DFT results

Crystal, Space group, Case, Functional, Remark, Result
ordered TaAlGe₀.₅Si₀.₅, #38, -, r²SCAN, -, cell volume per atom 16 Å³ per atom
(112)-oriented RuIr₂Sn₇ surface, #139, -, r²SCAN, -, γ_surf 0.9 J/m^2
Mn₂Ni₂RhBi₄, #84, -, r²SCAN, -, heat of formation 0.0 eV atom⁻¹
LaAg₂GaS₄, #23, -, r²SCAN, -, density 5.30 g/cm³; energy relative to competing phases 54 meV/atom; cohesive energy E_c 4.12 eV atom⁻¹
Mn3Pd6Pb, P4/mmm, (001) surface, RPBE, -, RPBE adsorption energy of H -0.07 eV
AgSbTeO6, P-31c, -, r²SCAN, -, cell volume per atom 14 Å³ per atom
Ba₄InAs₃Te, #65, -, r2SCAN+rVV10, -, computed band-gap energy 0.7 eV
(201̄)-oriented Cu₃Si₂AsSe₄ surface, #8, -, r²SCAN, -, γ_surf 0.3 J/m^2
(116)-oriented LiIn₂AsSe₂ surface, #119, -, r2SCAN+rVV10, -, γ_surf 0.6 J/m^2
PtAg₃, #221, -, r²SCAN, -, density 12.95 g/cm³; cohesive energy E_c 3.59 eV atom⁻¹; electronic DOS g(E_F) 0.30 per eV per atom
Sr₁₅Co₂Sc₂Ti₆O₃₅, #2, -, r²SCAN, -, density 5.07 g/cm³; cohesive energy E_c 5.97 eV atom⁻¹
(111)-oriented Ti₃Cu₄Sn₄ surface, #121, -, r²SCAN, may be polar, γ_surf 1.4 J/m^2